Simulation summary

| formula | case | method | Bader charge of the reacting Ga atom at the transition state [e] | Bader charge of the reacting H atom at the transition state [e] |
|---|---|---|---|---|
| hydroxylated β-Ga2O3(010), with 5.8 terminal OH and 5.8 bridging OH per nm² | reaction OH* + tBuOH → OtBu* + H2O (surface group's replacement), 1.37 nm² cell | r2SCAN+rVV10 | 2.03 | 0.64 |